Computed values

Compound, Case, Theory, Remark, Energy to remove that N from the film and insert it into the electrode [eV], Number of electrons donated by the defect to the bottom electrode's own atoms (Bader analysis), "Number of electrons accepted from the defect by the atoms of the top electrode itself, from Bader charge analysis", Bader atomic charge of the relocated N [e], Depth of the moved N beyond the electrode's first metal plane [angstrom]
wurtzite Al0.67Sc0.33N(0001) thin-film capacitor with its top and bottom Ir(111) electrodes shorted together, "8 cation planes thick, ordered alloy with zigzag chains of the rarer cation, fcc Ir strained to fit the film, abrupt single-domain model, polarized from bottom to top, with one N moved from the film's outermost layer into the electrode at the top interface, one per 55 Å², neutral cell", r2SCAN+rVV10, not checked against measurements, 3.26, 0.05, 0.54, -0.83, 1.44